crystal  space group  functional  remark  ΔEf [eV/atom]
Mg2Pd5Ag5  C2/m  vdW-DF-C09  doubtful: it includes the strain energy of another functional's geometry  -0.3
orthorhombic Hf2TiSnZn2N2  Amm2, orthorhombic  PET-OMAD-S (machine-learned potential)  -  -0.5
triclinic RuCo3Ni2Cu2  P-1, triclinic  vdW-DF2  doubtful: it includes the strain energy of another functional's geometry  0.2
Zr5NbC6  C2/m  r2SCAN+SOC  doubtful: it includes the strain energy of another functional's geometry  -1.0
tetragonal Ta4Mo  I4/m, tetragonal  PBEsol  -  -0.1
cubic Fe2Al3Si  Fd-3m, cubic  rMS-RPBEl  doubtful: it includes the strain energy of another functional's geometry  -0.3
trigonal La2Pt3NiIn2  P3m1, trigonal  optB88-vdW  doubtful: it includes the strain energy of another functional's geometry  -0.8
triclinic Ti7WO16  P1, triclinic  PBEsol  doubtful  -3.0
orthorhombic NbVMoAl  Ama2, orthorhombic  HSE06  doubtful: it includes the strain energy of another functional's geometry  -0.2
rhombohedral W2MoSi5C8  R3m, rhombohedral  r2SCAN+SOC  doubtful: it includes the strain energy of another functional's geometry  0.1
Os3Pd4  C2/m  r2SCAN  -  0.2
monoclinic SrAgTaS4  P2_1/m, monoclinic  PBEsol  -  -1.1
triclinic Ba8SnGe3P8  P1, triclinic  PBEsol  -  -0.9
monoclinic ordered Mg0.5Hg0.5S  Cm, monoclinic  SCAN+rVV10  doubtful: it includes the strain energy of another functional's geometry  -0.9
tetragonal MgY4In3  I4/mmm, tetragonal  r2SCAN  -  -0.5
orthorhombic AgCrSnSe4  Imma, orthorhombic  PET-OMat-S (machine-learned potential)  -  -0.4
orthorhombic Sc3In2AlN6  Amm2, orthorhombic  AM05  doubtful: it includes the strain energy of another functional's geometry  -1.2
monoclinic Ti3Ni2Si4  C2/m, monoclinic  HSE06  doubtful: it includes the strain energy of another functional's geometry  -0.7
rhombohedral CaLaPTe  R3m, rhombohedral  PBEsol  -  -1.6
tetragonal Sc4TiAs5  I4/m, tetragonal  vdW-DF-cx  doubtful: it includes the strain energy of another functional's geometry  -1.3
tetragonal Co3Ni2Al5  P4/mmm, tetragonal  PBEsol  -  -0.6
orthorhombic Y2ScIrGa3Ge2  Amm2, orthorhombic  HSE06  -  -0.9
Zr2BTe  P63/mmc  r2SCAN  -  -1.0
orthorhombic Cu2SiSe3  Cmc2_1, orthorhombic  PBEsol  -  -0.3
monoclinic MgMoSe4  P2/c, monoclinic  HSE06  doubtful: it includes the strain energy of another functional's geometry  -0.5
W4C3Si  P63/mmc  mBEEF  -  0.3
InAl2P2As  P63mc  HSE06  -  -0.5
monoclinic RbAuSeS2  C2/c, monoclinic  HSE06  -  -0.5
orthorhombic Ta4CoNi  Cmme, orthorhombic  SOGGA11  doubtful: it includes the strain energy of another functional's geometry  -0.2
cubic Hf4Ni7PdSn4  P-43m, cubic  HSE06  -  -0.6
cubic IrRhZnAl  P-43m, cubic  BEEF-vdW  -  -0.7
Ba8Rh2AsP  P-1  PBEsol  -  -0.5